{"formula": "an O vacancy in amorphous In2O3", "case": "180-atom sample no. 1", "xc": "DD-PBE0 + transition-state theory with r2SCAN prefactors", "remark": "a learned potential made the glass; not checked against measurements; corrected for the glass's own relaxation; a lower path may be missing", "log10 of the defect diffusion coefficient in cm²/s for charge state +2 at 100 °C": -13.6}
{"formula": "interstitial H in non-crystalline In-W oxide of metal ratio In:W = 5:1", "case": "165-atom model no. 5", "xc": "HSE06 + transition-state theory with r2SCAN prefactors", "remark": "a learned potential made the glass; the activation energy is too high, to judge by measurements on In-Ga-Zn oxides", "trap-limited defect diffusivity at 100 °C as log10(D in cm²/s), E_F at the CBM, trapping in charge state -1": -15.4, "trap-limited defect diffusivity at 200 °C as log10(D in cm²/s), E_F at the CBM, trapping in charge state -1": -12.5, "trap-limited defect diffusivity at 300 °C as log10(D in cm²/s), E_F at the CBM, trapping in charge state -1": -10.6, "trap-limited defect diffusivity at 400 °C as log10(D in cm²/s), E_F at the CBM, trapping in charge state -1": -9.3}